formation of MoF4 and SiH3F from MoF5 and SiH3 via gas-phase abstraction by PW6B95-D3(BJ)//ωB97X-D3(BJ) (remark: the same calculation in ωB97M-V missed its lab check on transition metals' reaction enthalpies) => ΔrH(298 K) -238.9 kJ/mol
gaseous GaCl(AsH3)⁻, doublet, anion of: (arsine)chlorogallium by ωB97X-D3(BJ) => Ga–Cl separation 2.455 Å, Ga–As separation 3.079 Å, θ_As-Ga-Cl 70 °
(0001) surface of β-Si3N4 terminated by OH (6.0 nm⁻²) and NH (6.0 nm⁻²), etch step (*N)2(*NH)Si(OH) + H2O(g) → (*N)2Si(OH)2···*NH2 (H2O adding across the Si-N back bond (to *NH)), 1.50 nm² cell by HSE06-D3(BJ)//r²SCAN+rVV10 (remark: r2SCAN+rVV10 missed its lab check on barriers; the surface is metastable, as it has a lower form) => E_act (adsorbed reactants → TS) 2.08 eV, saddle-point energy relative to the separated-reactant asymptote 1.50 eV, backward activation energy Ea,b 0.48 eV
a-In-Ga-O (cation ratio In:Ga = 1:5), O atom (bonded to 1 In and 2 Ga at 1.79 to 2.15 Å), defect-free, quenched sample 1 by HSE06 on r²SCAN geometries (remark: such values missed their lab check; a learned potential made the glass) => ¹⁷O quadrupole coupling C_Q (eQV_zz/h) 5.72 MHz
thermal ALD of IrSi on Si-terminated IrSi(011) (axes b < a < c) from IrCl3, then Si2Cl6, then H2, doses: 10 Pa for 2 s then 100 Pa for 10 s then 100 Pa for 10 s, with 5 s purges by a mean-field microkinetic model on RPBE//rev-vdW-DF2 (worse than guessing on published processes) (remark: this model missed its lab check; growth from the precursor alone may be false; some by-products' volatility is assumed; saturation is unsure, as dense layers rebuild the surface; unlimited, CVD-like growth from an endless supply of gas, off the film's composition) => net growth per cycle of iridium at a deposition temperature of 400 °C 84000 atoms/nm², net growth per cycle of silicon at a deposition temperature of 400 °C 0.00 atoms/nm²
amorphous InGaZnO_x (In/Ga/Zn molar ratio 2/2/1), In atom (bonded to 5 O; 3.30 Å from the defect) at interstitial H (charge -1; as H on metal; nearest metals Ga at 1.8 Å, In at 1.9 Å, Ga at 2.8 Å, In at 3.1 Å and In at 3.3 Å) by DFT (r2SCAN) (remark: such values missed their lab check, which had only other elements; a learned potential made the glass; usually not the lowest form at this charge) => ¹¹⁵In C_Q 251 MHz, electric field gradient asymmetry parameter 0.50
gas-phase ion-pair formation e⁻ + Zr(allyl)Cl3 → Zr(allyl)Cl2⁺ + Cl⁻ + e⁻ by PBE0-D3(BJ)//ωB97X-D3(BJ) (remark: not checked against measurements) => Eth (thermochemical, 0 K) 7.75 eV
single Ca atom on freestanding pristine monolayer 1T-HfSe2, where it lands, in a periodic sheet of 48 atoms by HSE06+rVV10 on r²SCAN+rVV10 geometries (remark: the spin state depends on the k-mesh) => HOMO energy relative to the vacuum level on the atom's side -4.02 eV, LUMO energy relative to the vacuum level on the atom's side -3.78 eV
2H-aluminium nitride, (Vac_Al–O_N) defect complex, charge -2, Cs symmetry, atom: the defect's O, with 3 Al as neighbours by HSE06 at r²SCAN's lattice => highest local vibrational mode (LVM) frequency with only this atom allowed to move 625 cm-1
oxygen vacancy (V_O) in amorphous indium gallium zinc oxide with In:Ga:Zn = 3:1:2 by HISS (remark: a learned potential made the glass; not checked against measurements) => σ(Em) for long-range migration from the deepest site, over samples, q = +2 0.29 eV
the gas-phase dissociative ionization e⁻ + CCl2BrI → CClBrI + Cl⁺ + 2 e⁻ by r²SCAN-D4//ωB97X-D3(BJ) => Eth (thermochemical, 0 K) 15.71 eV
perovskite-type SrTiO3 incorporating 2 H in the interstices and 1 vacancy on the Sr sublattice per 8 formula units, lowest arrangement found, stress-free, space group Pm, pseudocubic axes a ≤ b ≤ c by PBEsol on r²SCAN+rVV10 geometries (remark: this method missed its lab check) => aa component of the electronic dielectric tensor 5.94, ε∞ along b 5.57, optical permittivity ε∞ along c 5.66
interstitial O at the metastable form of the coincidence interface of Si-terminated NiSi2(111) with N-terminated TiN(111), one solute atom per 0.88 nm², matched at 7:12 surface cells, rotated by 10.9°, TiN strained by -2.8% and -2.8% by DFT-PBEsol (remark: not checked against measurements; an idealized interface, with no sites tried inside the TiN; the clean interface may be only metastable) => ΔE_seg for the preferred segregation site, vs an interstitial site in bulk NiSi2 (<0 = bound) -1.42 eV
amorphous Al2O3 with 7.2 OH per nm², reaction [C2H5O]* + MoOCl4 → Cl* + [C2H5O]MoOCl3 at a full inhibitor layer of ethanol (bound by EtOH + OH* → C2H5O* + H2O; 5.4 per nm²), less one molecule per cell,, 1.11 nm² cell by rev-vdW-DF2//r²SCAN+rVV10 (remark: not checked against measurements; one patch of a glass that a learned potential made; the slab has a lower form) => reaction energy from the separated reactants to the separated products 0.48 eV
Mo3Si (trimolybdenum silicide) in Pm-3n, cubic, isolated 0.46 nm thick (111) slab, 7 atomic layers, both faces Si-terminated, 300 K, current along [1-21] by PBEsol + non-self-consistent spin-orbit coupling on rescaled r²SCAN geometries (remark: not checked against measurements) => width-normalized ballistic conductance 1.79 G₀/nm, ballistic electrical conductance divided by cross-section area 0.304 ×10¹⁵ S/m², ratio of ballistic conductance per cross-sectional area to that of the bulk 0.392, ratio of electrical conductivity to that of the bulk for a common constant relaxation time 0.0929
amorphous InGaZnO4 of low density (4.75 g/cm³), O atom (bonded to 1 In and 2 Zn at 1.87 to 2.06 Å), defect-free, quenched sample 4 by LAK on r²SCAN geometries (remark: such values missed their lab check; a learned potential made the glass) => ¹⁷O quadrupole coupling C_Q (eQV_zz/h) 4.74 MHz
gas-phase reaction e + C2H5Cl → C2H5 + Cl⁺ + 2e, parent molecule: chloroethane by ωB97M-V//ωB97X-D3(BJ) => Eth (thermochemical, 0 K) 16.59 eV
wurtzite zinc monoxide, La_Zn, charge +1, no free-carrier scattering, averaged over directions by HSE06 (partly with r²SCAN force constants) + T-matrix and Boltzmann transport (remark: the same calculation in r2SCAN missed its lab check on dopants that give free carriers; the defect's scattering is probably a little low) => κph (T = 300 K, n_def = 1 × 10¹⁷ cm⁻³) 54.0 W m⁻¹ K⁻¹, lattice thermal conductivity at 300 K for a defect concentration of 1 × 10¹⁸ cm⁻³ 52.7 W m⁻¹ K⁻¹, κL at 300 K with 1 × 10¹⁹ defects/cm³ 45.2 W m⁻¹ K⁻¹, phonon thermal conductivity at 300 K and a defect density of 1 × 10²⁰ cm⁻³ 28.6 W m⁻¹ K⁻¹, phonon thermal conductivity at 300 K and a defect density of 1 × 10²¹ cm⁻³ 10.9 W m⁻¹ K⁻¹
Si(111)-2×2 with adatoms, otherwise clean, reaction CH3* + H* → CH4(g) (recombinative desorption) at an adatom and the nearest rest atom (Si-CH3 and Ge-H), 1.54 nm² cell by RPBE//r²SCAN+rVV10 (remark: r2SCAN+rVV10 missed its lab check on barriers) => reaction barrier 2.84 eV, reverse barrier height with respect to the products in their adsorbed state 2.21 eV
GaN(10-10) fully covered with Ga–OH and N–H groups (one adsorbate per top-layer Ga or N), band of the bend of NH bonded to three Ga (the lower in wavenumber of 2 such; 2 modes per cell), 1.0 nm² cell by r²SCAN+rVV10 => intensity-weighted mean harmonic frequency 961 cm-1, harmonic frequency with H replaced by D 744 cm-1
the reaction MoO2Br* → MoOBr* + O* on Mo/N-terminated β-Mo2N(001) by harmonic transition-state theory on optB88-vdW//rev-vdW-DF2 (remark: the same calculation in rev-vdW-DF2 missed its lab check on barriers) => log10 of the rate constant of the forward reaction in s⁻¹ at 200 °C 2.6, log10 of the rate constant of the forward reaction in s⁻¹ at 300 °C 4.5, log10 of the rate constant of the forward reaction in s⁻¹ at 400 °C 5.8, log₁₀(k_−1/s⁻¹), reverse step, per site with θ = 1 for each reacting adsorbate, T = 300 °C 6.4
aqueous conversion of [Cu(C2H7NO)(H2O)4]²⁺ (octahedral, doublet, ligand bound by 1 alcohol OH and 1 amine N, protonated at coordinated alcohol O) to [Cu(C2H7NO)(H2O)3]²⁺ (square pyramidal, doublet, ligand bound by 1 alcohol OH and 1 amine N, protonated at coordinated alcohol O), balanced by liquid water; ligand, in any protonation state: ethanolamine by r²SCAN-D4/SMD//B3LYP-D4 with no outer waters (remark: not checked against measurements) => standard Gibbs energy change (ΔG°, 25 °C) 3.8 kJ/mol
HfO2 (Pca2₁), (001) film at -1% biaxial strain, uniform polarization reversal through the tetragonal structure by DFT (LDA) (remark: the same calculation in r2SCAN+rVV10 missed its lab check; real films switch at far lower fields) => Ec,int from the path's maximum slope, forward direction 19.7 MV/cm, intrinsic coercive field from the maximum slope of the switching path, backward 19.7 MV/cm
O vacancy holding one H in amorphous Ga-Zn oxide (Ga:Zn = 1:1), charge -1, with H bonded to Ga at 1.69 Å, Zn at 1.90 Å, Zn at 1.90 Å, and 2.47 Å from the nearest O by DFT (r2SCAN) (remark: a learned potential made the glass; this method's wavenumbers just missed their lab check) => highest harmonic vibrational frequency of H 1508 cm-1, Bader net charge on hydrogen -0.50 e
ring ligand loss from adsorbed Nb(cyclo[CCHCHCHCH])(CO)4 to give Nb(CO)4* and cyclo[CCHCHCHCH]* on the Si termination of NbSi2(10-12) by RPBE//rev-vdW-DF2 (remark: the surface itself rearranges) => activation energy (Ea) relative to the adsorbed reactant state 0.48 eV
the intrinsic stacking fault on (111) in a random fcc Cu0.917Ag0.083 alloy, without segregation by DFT (r2SCAN) (remark: this method missed its lab check) => γSF 45.4 mJ/m²
4H-carborundum, (H_i–Mg_Si) defect complex, 4H polytype, charge +1, spin 1, on the quasi-cubic site of Si, about Cs symmetry, nucleus: Si with 4 C at 1.86 to 1.88 Å, 1.86 Å from the atom with the most spin, mean of 2 alike by DD-PBE0 on HSE06 geometries (remark: the isotropic part lacks core polarization) => Si-29 contact hyperfine constant 10.8 MHz, silicon-29 dipolar hyperfine coupling constant (A∥ − A_iso)/2 -0.57 MHz
anatase cell of 8 TiO2 units with 1 Be and 1 W occupying Ti positions, lowest arrangement found, stress-free, space group P1, the ideal anatase cell's axes a ≤ b, single domain at 0 K and fixed strain by DFT-PBEsol (remark: the same calculation in r2SCAN+rVV10 missed its lab check; the cell is polar, so this may be a frozen ferroelectric's response) => secant permittivity along a between ±1 MV/cm 46.7, a-axis polarisation induced by a field of 1 MV/cm in the less polarisable sense 4.04 μC/cm², Wst (1 MV/cm, E ∥ a, stiffer sense) 2.00 J/cm³, P(1 MV/cm) − P(0) along a in the softer sense 4.06 μC/cm², energy stored per unit volume at 1 MV/cm along a, in the more easily polarised sense 2.01 J/cm³
aqueous reaction HOOCCOOH + Ta(O)(OH)2(OTa(O)(OH)2) → Ta(O)(OH)2(OC(O)(C(O)(OH))) + Ta(O)(OH)3, undissociated molecules at 1 mol/L in pure water, no explicit solvent by r²SCAN-D4/SMD//B3LYP-D4 (remark: checked against only a few measurements) => Gibbs free energy of reaction at 25 °C 17.3 kJ/mol
gas-phase reaction InMe(OH)2 → InMe(OH) + OH by a collision-limit estimate on CCSD(T)//PBE0-D3(BJ) (remark: not checked against measurements) => log₁₀ of the upper-bound high-pressure-limit rate coefficient in s⁻¹ at 200 °C -22.6, log₁₀ of the upper-bound high-pressure-limit rate coefficient in s⁻¹ at 300 °C -15.6, log₁₀ of the upper-bound high-pressure-limit rate coefficient in s⁻¹ at 400 °C -10.6
clean ruthenium (0001) surface, TiCl4 adsorbed on a full inhibitor layer of butanethiol (bound by BuSH → C4H9S* + ½ H2; 5.7 per nm²), 1.57 nm² cell, gas at 10 Pa by transition-state theory on r²SCAN+rVV10 (remark: not checked against measurements; with estimated vibrations) => lg θeq for molecular adsorption at 250 °C, with no reactions considered -6.7
regular C-C bond with added 2 F near the interface of SiO2 on the polar faces of 4H-SiC (model 4), 1.1 Å into the 4H-SiC from interface 1, the Si face, (0001), of 4H-SiC against SiO2 by HISS (remark: one site in one model; the defect moves or rebonds away from this site; not checked against measurements) => passivation energy gain relative to 2 free F atoms (positive = bound), for charge +2 both with and without the added atoms 4.96 eV, passivation energy gain relative to 2 free F atoms (positive = bound), for charge 0 both with and without the added atoms 4.76 eV, binding energy (positive if bound) relative to 2 free F atoms (Fermi level at the VBM of 4H-SiC) 4.96 eV, binding energy (positive if bound) relative to 2 free F atoms (Fermi level at mid-gap of 4H-SiC) 4.76 eV